DFT results

W (Pm-3n), Ag substituting for W (14-fold site), 12.5% Ag
functional: DFT-LDA
D(E) averaged from about 0.4 eV below to about 0.4 eV above E<sub>F</sub>: 0.706 states/eV per atom